DFT results

Crystal, Symmetry, System, Theory, Remark, Result
CoHoGe2, Cmcm, -, GGA-PBEsol, -, magnetic moment 0.92 μB per atom
(001)-oriented ScMg4Se5 surface, I4/mmm, 13.7 Å thick film, SOGGA, -, work function 3.01 eV
(100)-oriented Al3Zr2 surface, Fdd2, 9.6 Å thick film, DFT-LDA, -, work function 4.08 eV
skippenite (Bi2Se2Te), R-3m, "arsenic at the bismuth position, 1 in every 14 substituted", BEEF-vdW, doubtful: it includes the strain energy of another functional's geometry, substitution energy 0.79 eV
perovskite KNiF3, Pm-3m, "Tl substituting for K, 1 in 6", DFT-LDA, doubtful: it includes the strain energy of another functional's geometry, substitution energy 2.78 eV
Ga2PdPtTi2, P-6m2, -, PET-MAD-S 1.6 (machine-learned potential), -, elastic constant C44 37.59 GPa; Poisson's ratio (Hill average) 0.340
Ti3Nb2W2N7, P3m1, "Ta substituting for Nb (site 1 of 2), 25% Ta", TM, -, density of states within about 0.4 eV of the Fermi level 0.365 states/eV per atom
(10-11)-oriented AgPd2Y4 surface, R-3m, 12.6 Å thick film, BEEF-vdW, -, density of states within about 0.2 eV of the Fermi level 0.873 states/eV per atom
SnTl2SrCl6, R3, "neutral thallium-site vacancy (site 2 of 2), cell size N_atoms = 30", DD-RSH-CAM, -, calculated widest gap near the Fermi level 2.544 eV; calculated gap between filled and empty levels 2.152 eV; net spin moment of the cell 1 μB; largest spin moment on one atom 0.325 μB
Li7NbO6, R3, "neutral Li vacancy (site 3 of 3), 28-atom cell, from the pure elements", GGA-PBEsol, -, formation energy 4.21 eV
AuSn, Pnma, "(100) surface, 4.3 Å film", HISS, -, density of states within about 0.2 eV of the Fermi level 0.385 states/eV per atom
AlCuPtY3Mg3, P3, -, TASK, -, density of states within about 0.4 eV of the Fermi level 0.609 states/eV per atom